Task: estimate the r²SCAN result for interstitial O in amorphous Ga-Zn oxide (Ga:Zn = 1:2) (at a site where it rests at charge 0 as a peroxide ion, with O bonded to Ga at 1.94 Å, Ga at 1.94 Å, and O bonded to Zn at 2.05 Å, Zn at 2.06 Å) (remark: a learned potential made the glass; not checked against measurements, and a related check on crystals missed; one site in one model; a lower form exists; includes a lasting rearrangement of the glass).
Answer: transition level above valence band (0/-2) 0.26 eV

Task: estimate the r2SCAN with HSE06 band edges result for manganese in an interstitial position in o-hafnium oxide in Pca2_1, orthorhombic (remark: a lower state may be missing; such peaks were too low in GaN).
Answer: emission peak if radiative (electron capture at charge +3) 2.51 eV

Q: What does r2SCAN ΔSCF on r2SCAN+rVV10 geometries give for a surface Ti atom (bonded to 5 N, and to O of the adsorbate; level with the adsorbate-free surface's top heavy atom; one of 3 alike) beside the adsorbed product of the step Ti(OiPr)4 → Ti(OiPr)3* + OiPr* on bare TiN(100) surface (coverage 0.86 per nm²) (remark: its lab check passed, but had no case like this; not fully relaxed in its magnetic state; the product may have lower forms)?
A: The core-level Ti 2p3/2 binding-energy shift (relative to the substrate's own line) is 0.24 eV, the initial-state part of the Ti 2p3/2 shift (relative to the substrate's own line) is 0.30 eV and the final-state (screening) part of the Ti 2p3/2 shift (relative to the substrate's own line) is -0.06 eV.

Q: What does LAK ΔSCF on r2SCAN geometries give for an O atom (neighbours Ga at 1.87 Å (which has 5 O), Ga at 1.95 Å (6 O), Ga at 1.98 Å (5 O), Ga at 2.34 Å (4 O); 3.74 Å from the defect) at an O vacancy (charge 0; the missing O was bonded to 3 Ga; nearest metals Ga at 1.5 Å, Ga at 1.6 Å, Ga at 2.2 Å, Ga at 3.1 Å and Zn at 3.5 Å) in amorphous GaZnO_x (Ga/Zn = 5/1) (remark: not checked against measurements; a learned potential made the glass)?
A: The core-level O 1s binding-energy shift (relative to its element's mean in the defect-free film) is -0.22 eV.